Computed values

Q: What does mBEEF give for Al$_2$CuRu$_3$ (P3m1)?
A: The volume is 13 Å³ per atom.